First-principles data

formula	space group	functional	result
YScTa2Ge2	P4mm	r2SCAN meta-GGA	nearest neighbours (Ta–Ge) 2.76 Å; nearest neighbours (Sc–Ge) 2.88 Å; nearest neighbours (Y–Ge) 2.93 Å
FrRa$_2$Ni$_2$F$_9$	R3m	r2SCAN+U	nearest neighbours (Ni–F) 1.96 Å; nearest neighbours (Ra–F) 2.80 Å; nearest neighbours (Fr–F) 3.00 Å
Mg$_2$AgGa$_2$Al$_2$	C2/m	r2SCAN meta-GGA	nearest neighbours (Ag–Al) 2.57 Å; nearest neighbours (Ga–Al) 2.57 Å; nearest neighbours (Mg–Ag) 2.89 Å
Mn$_5$Co$_6$Ru	Cmmm	r2SCAN meta-GGA	nearest neighbours (Co–Ru) 2.47 Å; nearest neighbours (Mn–Co) 2.47 Å